With LC-ωPBE-D3(BJ)/SMD//B3LYP-D4 with no outer waters and a literature proton hydration energy, we obtain for the complexation of [HfCl$_{2}$(OH)$_{2}$(H$_{2}$O)$_{2}$] by Cl⁻ in water that consumes H⁺ and yields [HfCl$_{3}$(OH)(H$_{2}$O)$_{2}$] plus H$_{2}$O (remark: not checked against measurements, and ωB97M-V/SMD's mean absolute error on binding constants is 8.1 log units) a log10 of the equilibrium constant at 25 °C of 7.4.
With r²SCAN-D4/SMD//B3LYP-D4 with no outer waters, we obtain for the aqueous speciation reaction [SiF(OH)$_{3}$] + HF = [SiF$_{2}$(OH)$_{2}$] + H$_{2}$O (remark: not checked against measurements, and ωB97M-V/SMD's mean absolute error on binding constants is 8.1 log units) a log10 of the equilibrium constant at 25 °C of 5.2.
Calculations on Ti(OH)$_{4}$(H$_{2}$O)$_{2}$ + HNO$_{2}$ = Ti(NO$_{2}$)(OH)$_{3}$(H$_{2}$O) + 2 H$_{2}$O (aqueous) (ligand, in any protonation state: nitrite) with DLPNO-CCSD(T)/CBS//B3LYP-D4 plus ωB97M-V/SMD solvation with no outer waters (remark: not checked against measurements, and ωB97M-V/SMD's mean absolute error on binding constants is 8.1 log units) yield a log10 of the equilibrium constant at 25 °C of 6.8.
Calculations on the complexation of [TaCl(OH)$_{4}$(H$_{2}$O)] by Cl⁻ in water that consumes H⁺ and yields [TaCl$_{2}$(OH)$_{3}$(H$_{2}$O)] plus H$_{2}$O with ωB97M-V/SMD//B3LYP-D4 with no outer waters and a literature proton hydration energy (remark: not checked against measurements, and ωB97M-V/SMD's mean absolute error on binding constants is 8.1 log units) yield a log10 of the equilibrium constant at 25 °C of 2.3 and a standard Gibbs energy of reaction at 25 °C of -13.1 kJ/mol.
Calculations on the aqueous equilibrium [NbO(O2)2(H2O)2]⁻ + H2O2 ⇌ [Nb(O2)3(H2O)]⁻ + 2 H2O (ligand, in any protonation state: peroxide) with ωB97M-V/SMD//B3LYP-D4 with no outer waters (remark: not checked against measurements, and ωB97M-V/SMD's mean absolute error on binding constants is 8.1 log units) yield a log10 of the equilibrium constant at 25 °C of 4.1 and a standard Gibbs energy of reaction at 25 °C of -23.3 kJ/mol.
With r²SCAN-D4/SMD//B3LYP-D4 with 12 explicit outer waters, we obtain for the aqueous complexation of [Ge(OH)$_{4}$] by C$_{3}$H$_{4}$O$_{4}$ to produce [Ge(C$_{3}$H$_{3}$O$_{4}$)(OH)$_{3}$(H$_{2}$O)] (ligand, in any protonation state: malonate) (remark: not checked against measurements, and ωB97M-V/SMD's mean absolute error on binding constants is 1.8 log units) a log10 of the equilibrium constant at 25 °C of -0.5.
Calculations on the aqueous equilibrium [Ti(OH)4(H2O)2] + HSO3⁻ + H⁺ ⇌ [Ti(SO3)(OH)2(H2O)2] + 2 H2O (ligand, in any protonation state: sulfite) with DLPNO-CCSD(T)/CBS//B3LYP-D4 plus ωB97M-V/SMD solvation with no outer waters and a literature proton hydration energy (remark: not checked against measurements, and ωB97M-V/SMD's mean absolute error on binding constants is 8.1 log units) yield a log10 of the equilibrium constant at 25 °C of 13.5.
Calculations on the aqueous equilibrium [TiO2Cl(OH)]²⁻ + Cl⁻ + H⁺ ⇌ [TiOCl2(OH)2]²⁻ with PBE0-D3(BJ)/SMD//B3LYP-D4 with no outer waters and a literature proton hydration energy (remark: not checked against measurements, and ωB97M-V/SMD's mean absolute error on binding constants is 8.1 log units) yield a log10 of the equilibrium constant at 25 °C of 18.2.
With ωB97M-V/C-PCM//B3LYP-D4 with no outer waters, we obtain for the aqueous equilibrium [WO2(OH)2(H2O)2] + C6H5NO2 ⇌ [WO2(C6H4NO2)(OH)(H2O)] + 2 H2O (ligand, in any protonation state: picolinate) (remark: not checked against measurements, and ωB97M-V/SMD's mean absolute error on binding constants is 8.1 log units) a log10 of the equilibrium constant at 25 °C of 9.0.
With PBE0-D3(BJ)/SMD//B3LYP-D4 with 12 explicit outer waters, we obtain for the formation of [CrO$_{3}$Cl]⁻ from [CrO$_{3}$(OH)]⁻, Cl⁻ and H⁺ in aqueous solution with release of H$_{2}$O (remark: not checked against measurements, and ωB97M-V/SMD's mean absolute error on binding constants is 1.8 log units) a log10 of the equilibrium constant at 25 °C of -3.5.
Calculations on the solution-phase exchange [B(OH)$_{4}$]⁻ + H$_{4}$SiO$_{4}$ ⇄ [B(H$_{3}$SiO$_{4}$)(OH)$_{3}$]⁻ + H$_{2}$O (solvent: water) (ligand, in any protonation state: silicate) with ωB97M-V/C-PCM//B3LYP-D4 with no outer waters (remark: not checked against measurements, and ωB97M-V/SMD's mean absolute error on binding constants is 8.1 log units) yield a log10 of the equilibrium constant at 25 °C of 3.4.
Calculations on the aqueous speciation reaction [WO$_{2}$(H$_{2}$PO$_{4}$)(OH)(H$_{2}$O)$_{2}$] + H$_{3}$PO$_{4}$ = [WO(H$_{2}$PO$_{4}$)$_{2}$(OH)$_{2}$(H$_{2}$O)] + H$_{2}$O (ligand, in any protonation state: phosphate) with r²SCAN-D4/SMD//B3LYP-D4 with no outer waters (remark: not checked against measurements, and ωB97M-V/SMD's mean absolute error on binding constants is 8.1 log units) yield a log10 of the equilibrium constant at 25 °C of 3.9.
Calculations on the complexation reaction [WO$_{3}$F(OH)]²⁻ + HF = [WO$_{2}$F$_{2}$(OH)$_{2}$]²⁻ in water with r²SCAN-D4/SMD//B3LYP-D4 with 12 explicit outer waters (remark: not checked against measurements, and ωB97M-V/SMD's mean absolute error on binding constants is 1.8 log units; a structure keeps a stray imaginary mode) yield a log10 of the equilibrium constant at 25 °C of 4.9.
With ωB97M-V/SMD//B3LYP-D4 with 12 explicit outer waters, we obtain for the aqueous equilibrium [Hf(OH)4(H2O)2] + H2PO2⁻ + H⁺ ⇌ [Hf(H2PO2)(OH)3(H2O)2] + H2O (ligand, in any protonation state: hypophosphite) (remark: not checked against measurements, and ωB97M-V/SMD's mean absolute error on binding constants is 1.8 log units) a log10 of the equilibrium constant at 25 °C of 7.9 and a standard Gibbs energy of reaction at 25 °C of -45.3 kJ/mol.
Calculations on the aqueous complexation of [Si(OH)$_{4}$] by C$_{2}$H$_{2}$O$_{4}$ to produce [Si(C$_{2}$HO$_{4}$)(OH)$_{3}$(H$_{2}$O)] (ligand, in any protonation state: oxalate) with DLPNO-CCSD(T)/CBS//B3LYP-D4 plus ωB97M-V/SMD solvation with no outer waters (remark: not checked against measurements, and ωB97M-V/SMD's mean absolute error on binding constants is 8.1 log units) yield a log10 of the equilibrium constant at 25 °C of -8.2.
With ωB97M-V/SMD//B3LYP-D4 with 12 explicit outer waters plus a DLPNO-CCSD(T) correction found without them, we obtain for the exchange equilibrium [TiF$_{5}$(OH)]^2- + HF <=> [TiF$_{6}$]^2- + H$_{2}$O in aqueous medium (remark: not checked against measurements, and ωB97M-V/SMD's mean absolute error on binding constants is 1.8 log units) a log10 of the equilibrium constant at 25 °C of 5.9.
With PBE0-D3(BJ)/SMD//B3LYP-D4 with no outer waters and a literature proton hydration energy, we obtain for the aqueous equilibrium [MoO(OH)4]⁻ + Cl⁻ + H⁺ ⇌ [MoOCl(OH)3(H2O)]⁻ (remark: not checked against measurements, and ωB97M-V/SMD's mean absolute error on binding constants is 8.1 log units) a log10 of the equilibrium constant at 25 °C of 9.0.
Calculations on the aqueous equilibrium [ZrCl(OH)3(H2O)2] + Cl⁻ + H⁺ ⇌ [ZrCl2(OH)2(H2O)2] + H2O with ωB97M-V/SMD//B3LYP-D4 with 12 explicit outer waters plus a DLPNO-CCSD(T) correction found without them (remark: not checked against measurements, and ωB97M-V/SMD's mean absolute error on binding constants is 1.8 log units) yield a log10 of the equilibrium constant at 25 °C of 2.7.
Calculations on the aqueous equilibrium [VOF3(HF)(H2O)] + HF ⇌ [VF5(H2O)] + H2O with ωB97M-V/SMD//B3LYP-D4 with no outer waters (remark: not checked against measurements, and ωB97M-V/SMD's mean absolute error on binding constants is 8.1 log units) yield a log10 of the equilibrium constant at 25 °C of -14.5 and a standard Gibbs energy of reaction at 25 °C of 82.7 kJ/mol.
Calculations on the solution-phase exchange [SbF(OH)$_{3}$]⁻ + HF ⇄ [SbF$_{2}$(OH)$_{2}$]⁻ + H$_{2}$O (solvent: water) with ωB97M-V/SMD//B3LYP-D4 with no outer waters (remark: not checked against measurements, and ωB97M-V/SMD's mean absolute error on binding constants is 8.1 log units) yield a log10 of the equilibrium constant at 25 °C of 10.0 and a standard Gibbs energy of reaction at 25 °C of -56.9 kJ/mol.
With DLPNO-CCSD(T)/CBS//B3LYP-D4 plus ωB97M-V/SMD solvation with no outer waters and a literature proton hydration energy, we obtain for the aqueous equilibrium [ReO3(OH)(H2O)] + Cl⁻ + H⁺ ⇌ [ReO3Cl(H2O)2] (remark: not checked against measurements, and ωB97M-V/SMD's mean absolute error on binding constants is 8.1 log units) a log10 of the equilibrium constant at 25 °C of 3.6.
With ωB97M-V/SMD//B3LYP-D4 with 12 explicit outer waters, we obtain for the solution-phase exchange [AsO$_{2}$(OH)$_{2}$]⁻ + H$_{4}$SiO$_{4}$ ⇄ [AsO$_{2}$(H$_{3}$SiO$_{4}$)(OH)]⁻ + H$_{2}$O (solvent: water) (ligand, in any protonation state: silicate) (remark: not checked against measurements, and ωB97M-V/SMD's mean absolute error on binding constants is 1.8 log units) a log10 of the equilibrium constant at 25 °C of -2.1 and a standard Gibbs energy of reaction at 25 °C of 11.9 kJ/mol.
Calculations on the aqueous speciation reaction [Zr(OH)$_{4}$(H$_{2}$O)$_{2}$] + C$_{2}$H$_{8}$O$_{7}$P$_{2}$ = [Zr(C$_{2}$H$_{5}$O$_{7}$P$_{2}$)(OH)(H$_{2}$O)$_{4}$] + H$_{2}$O (ligand, in any protonation state: 1-hydroxyethane-1,1-diphosphonate) with PBE0-D3(BJ)/SMD//B3LYP-D4 with 12 explicit outer waters (remark: not checked against measurements, and ωB97M-V/SMD's mean absolute error on binding constants is 1.8 log units) yield a log10 of the equilibrium constant at 25 °C of 13.1.
Calculations on Sb(OH)$_{3}$ + C$_{6}$H$_{8}$O$_{7}$ = Sb(C$_{6}$H$_{6}$O$_{7}$)(OH) + 2 H$_{2}$O (aqueous) (ligand, in any protonation state: citrate) with LC-ωPBE-D3(BJ)/SMD//B3LYP-D4 with no outer waters (remark: not checked against measurements, and ωB97M-V/SMD's mean absolute error on binding constants is 8.1 log units) yield a log10 of the equilibrium constant at 25 °C of 5.7.